Si (elemental silicon), complex of a Mn interstitial defect and a substitutional Au dopant, q = 0, S = 2, approx. Cs point group / r²SCAN on HSE06 geometries (remark: sensitive to the k-mesh) / total gold spin population: -0.09 electrons / total manganese spin population: 3.79 electrons / total silicon spin population: 0.29 electrons